Computed values

The (131) surface of Ta4Nb2C5 (tantalum niobium carbide) in C2/m was studied in DFT-r2SCAN, where its surface energy equals 1.9 J/m².

The (001) surface of Cr5SiB2 in I4/mcm was studied in DFT-r2SCAN, where its surface energy equals 2.5 J/m².

Within DFT-r2SCAN, the (023) surface of Sc4GeSe2 in Cmcm is found to have a surface energy of 0.9 J/m².

Within DFT-r2SCAN, the (101) surface of scheelite calcium tungstate is found to have a surface energy of 0.7 J/m².

The (110) surface of RhSbS in P213 was studied in r²SCAN+rVV10, where its surface energy equals 1.6 J/m².

The (021) surface of Pr2Pd3Ge5 in Ibam was studied in DFT-r2SCAN, where its surface energy equals 1.1 J/m².

Within DFT-r2SCAN, the (010) surface of YHf3N4 (yttrium hafnium nitride) in Cmmm is found to have a surface energy of 1.5 J/m².

Within DFT-r2SCAN, the (110) surface of Ba-Rh-Ga compound BaRh2Ga2 in Fddd is found to have a surface energy of 1.1 J/m².

The (100) surface of Rb2SiAs2 in Ibam was studied in DFT-r2SCAN, where its surface energy equals 0.2 J/m².

Within DFT-r2SCAN, the (331) surface of Sc2MnH6 (scandium manganese hydride) in Fm-3m is found to have a surface energy of 1.1 J/m².

Within DFT-r2SCAN, the (110) surface of KBaBAs2O8 in Cc (remark: may be polar) is found to have a surface energy of 0.7 J/m².

Within r²SCAN+rVV10, the (011) surface of CaLaGa3S7 (calcium lanthanum gallium sulfide) in P21 is found to have a surface energy of 0.7 J/m².

Within DFT-r2SCAN, the (01-12) surface of ScAlO3 (scandium aluminate) in R3c is found to have a surface energy of 1.6 J/m².

The (021) surface of Ba-Au-Cd compound BaAu3Cd2 in Cmcm was studied in DFT-r2SCAN, where its surface energy equals 0.7 J/m².

Within r²SCAN+rVV10, the (001) surface of Hf-Ir-Tl compound Hf4IrTl in P4/mmm is found to have a surface energy of 1.6 J/m².

Within DFT-r2SCAN, the (211) surface of CuInSnSe4 (copper indium tin selenide) in Imma (remark: perhaps lowered by a distortion) is found to have a surface energy of 0.3 J/m².

Within r²SCAN+rVV10, the (110) surface of Rb2TeSe4 in C2/m is found to have a surface energy of 0.3 J/m².

The (001) surface of CaZnF4 (calcium zinc fluoride) in I41/a was studied in DFT-r2SCAN, where its surface energy equals 0.6 J/m².

The (010) surface of AgPbI3 (silver lead iodide) in Cmc21 was studied in r²SCAN+rVV10, where its surface energy equals 0.1 J/m².

The (130) surface of Pd5Te6 (palladium telluride) in C2/m was studied in r²SCAN+rVV10 (remark: perhaps lowered by a distortion), where its surface energy equals 0.5 J/m².

The (11-22) surface of GaTiO3 in P-31m was studied in DFT-r2SCAN, where its surface energy equals 0.9 J/m².

The (11-20) surface of Mn-Pd-Al-Sn compound Mn2Pd4AlSn in R-3m was studied in DFT-r2SCAN, where its surface energy equals 1.2 J/m².

Within DFT-r2SCAN, the (114) surface of GaSn2Bi in I-42d is found to have a surface energy of 0.5 J/m².

Within r²SCAN+rVV10, the (211) surface of B2 ScCu in Pm-3m is found to have a surface energy of 1.7 J/m².

The (102) surface of BaCdBi2 in I4/mmm was studied in DFT-r2SCAN, where its surface energy equals 0.5 J/m².

The (0001) surface of ZnIn2Se4 (zinc indium selenide) in P-3m1 was studied in r²SCAN+rVV10, where its surface energy equals 0.1 J/m².

The (110) surface of TlPr3O6 (thallium praseodymium oxide) in Ia-3 was studied in DFT-r2SCAN, where its surface energy equals 0.9 J/m².

Within DFT-r2SCAN, the (11-22) surface of Hf5Al3N (hafnium aluminum nitride) in P63/mcm is found to have a surface energy of 2.0 J/m².

The (221) surface of Ag-Au compound Ag5Au3 in Cmmm was studied in DFT-r2SCAN, where its surface energy equals 0.9 J/m².

The (011) surface of Sr-Cu-In compound Sr2Cu2In in Immm was studied in DFT-r2SCAN, where its surface energy equals 0.6 J/m².

The (201) surface of Bi2In4O9 (bismuth indium oxide) in Pbam was studied in DFT-r2SCAN, where its surface energy equals 0.8 J/m².

The (11-1) surface of Hf3SnO8 (hafnium tin oxide) in P1 was studied in r²SCAN+rVV10, where its surface energy equals 1.6 J/m².